Computed values

C interstitial near the nitrided SiO2/4H-SiC interface on the polar faces (2.2 Å into the amorphous SiO2 from interface 2, the C face, (000-1), of 4H-SiC against nitrided SiO2, bonded to 1 O + 1 Si at charge +2, bonded to 1 O + 2 Si at charge -2) was studied in TASK (remark: one site in one model; shallow levels aren't counted; includes a wider rearrangement of the stack; its rebonding leaves an atom further out short of a bond; the defect moves or rebonds away from this site), where its stable charge with the Fermi level at the VBM of 4H-SiC equals 2 e and its stable charge with the Fermi level at the CBM of 4H-SiC equals -2 e.